DFT results

monoclinic HfO₂ in P2₁/c, no. 14, vacancy–H complex (Vac_O–Hᵢ), +1 charge state, on the oxygen site with 3 hafnium neighbors between 2.04 and 2.14 Å by r2SCAN (remark: such values missed their lab check; the H fills the vacancy) => initial-state O 1s BE shift vs. pristine bulk (one atom, 2.4 Å from defect center) 0.50 eV, initial-state O 1s BE shift vs. pristine bulk (one atom, 2.5 Å from defect center) 0.37 eV, initial-state O 1s BE shift vs. the perfect crystal (avg. of 3 atoms, 2.7 Å from defect center) 0.29 eV, initial-state O 1s BE shift vs. pristine bulk (one atom, 2.8 Å from defect center) 0.29 eV, initial-state O 1s BE shift vs. the perfect crystal (avg. of 3 atoms, 2.9 Å from defect center) 0.23 eV, initial-state O 1s BE shift vs. pristine bulk (one atom, 3.3 Å from defect center) 0.21 eV
low quartz (SiO₂), Sn–Cu complex (Sn_Si–Cuᵢ), charge state +1 by r2SCAN (remark: such values missed their lab check) => initial-state O 1s BE shift vs. pristine bulk (one atom, 3.3 Å from defect center) 2.06 eV, O 1s binding energy shift from the defect-free crystal in the initial-state approximation, for one atom 3.4 Å from the defect centre (lower value of 2 site types at this distance) 0.98 eV, initial-state chemical shift of the oxygen 1s binding energy, referenced to the perfect lattice, for the atom with the higher value of 2 distinct kinds lying 3.4 Å from the centre of the defect 1.14 eV, initial-state Si 2p BE shift vs. pristine bulk (one atom, 3.5 Å from defect center) 0.63 eV, initial-state O 1s BE shift vs. pristine bulk (one atom, 3.6 Å from defect center) 1.10 eV, initial-state Si 2p BE shift vs. pristine bulk (one atom, 4.0 Å from defect center) 1.18 eV
InGaZnO4 in P2/m, Ga on Zn's site next to N on O's site, Ga and Zn ordered in rows, charge 0, on the O site with 2 Ga at 1.89 to 1.90 Å and 2 Zn at 1.99 to 2.34 Å by r2SCAN (remark: such values missed their lab check) => initial-state O 1s core-level binding energy shift relative to the pristine crystal, averaged over 2 atoms at 2.2 Å from the defect center (lower value of 2 inequivalent site types at that distance) -0.17 eV, initial-state chemical shift of the oxygen 1s binding energy, referenced to the perfect lattice, for the atom with the higher value of 2 distinct kinds lying 2.2 Å from the centre of the defect 0.06 eV, initial-state O 1s BE shift vs. pristine bulk (one atom, 3.0 Å from defect center) 0.06 eV, initial-state O 1s BE shift vs. the perfect crystal (avg. of 2 atoms, 3.4 Å from defect center) 0.08 eV, initial-state O 1s BE shift vs. the perfect crystal (avg. of 2 atoms, 3.5 Å from defect center) 0.07 eV, initial-state O 1s BE shift vs. the perfect crystal (avg. of 2 atoms, 3.9 Å from defect center) 0.09 eV
α-Al₂O₃ in R3̄c, no. 167, Pd dopant on an Al site (Pd_Al), charge state -3 by r2SCAN (remark: such values missed their lab check) => initial-state O 1s BE shift vs. the perfect crystal (avg. of 3 atoms, 2.1 Å from defect center) -2.02 eV, initial-state O 1s core-level binding energy shift relative to the pristine crystal, averaged over 3 atoms at 2.8 Å from the defect center (lower value of 2 inequivalent site types at that distance) -2.15 eV, O 1s BE(defective) − BE(pristine), initial state only, 3-atom mean for the higher-valued of 2 kinds of site at 2.8 Å from the defect centre -1.02 eV, initial-state O 1s BE shift vs. pristine bulk (one atom, 4.2 Å from defect center) -1.56 eV
β-Ga₂O₃ in C2/m, no. 12, As dopant on an O site (As_O), +1 charge state, on the oxygen site with 3 gallium neighbors between 1.84 and 1.94 Å by r2SCAN (remark: such values missed their lab check) => initial-state O 1s BE shift vs. pristine bulk (one atom, 3.9 Å from defect center) 0.61 eV
monoclinic HfZrO₄ in Pc, no. 7, Mg–vacancy complex (Mg_Hf–Vac_O), polar o-phase, (001) planes stacked Hf/Zr/Hf/Zr, q = 0, O site with 2 × d(Hf–O) of 2.04–2.13 Å and 1 × d(Zr–O) of 2.17 Å by r2SCAN (remark: such values missed their lab check) => initial-state O 1s BE shift vs. pristine bulk (one atom, 2.0 Å from defect center) -0.11 eV, O 1s binding energy shift from the defect-free crystal in the initial-state approximation, for one atom 2.4 Å from the defect centre (lower value of 2 site types at this distance) -0.39 eV, initial-state chemical shift of the oxygen 1s binding energy, referenced to the perfect lattice, for the atom with the higher value of 2 distinct kinds lying 2.4 Å from the centre of the defect -0.30 eV, initial-state O 1s BE shift vs. pristine bulk (one atom, 2.5 Å from defect center) -0.44 eV, O 1s binding energy shift from the defect-free crystal in the initial-state approximation, for one atom 2.8 Å from the defect centre (lower value of 2 site types at this distance) -0.51 eV, initial-state chemical shift of the oxygen 1s binding energy, referenced to the perfect lattice, for the atom with the higher value of 2 distinct kinds lying 2.8 Å from the centre of the defect 0.18 eV
baddeleyite (ZrO₂), Pb dopant on a Zr site (Pb_Zr), charge state 0 by r2SCAN (remark: such values missed their lab check) => O 1s binding energy shift from the defect-free crystal in the initial-state approximation, for one atom 2.1 Å from the defect centre (lower value of 2 site types at this distance) 0.16 eV, initial-state chemical shift of the oxygen 1s binding energy, referenced to the perfect lattice, for the atom with the higher value of 2 distinct kinds lying 2.1 Å from the centre of the defect 0.25 eV, initial-state O 1s core-level binding energy shift relative to the pristine crystal, averaged over 2 atoms at 2.2 Å from the defect center (lower value of 2 inequivalent site types at that distance) 0.07 eV, initial-state chemical shift of the oxygen 1s binding energy, referenced to the perfect lattice, for the atom with the higher value of 2 distinct kinds lying 2.2 Å from the centre of the defect 0.31 eV, initial-state O 1s BE shift vs. pristine bulk (one atom, 2.3 Å from defect center) 0.13 eV, initial-state O 1s BE shift vs. pristine bulk (one atom, 2.4 Å from defect center) -0.08 eV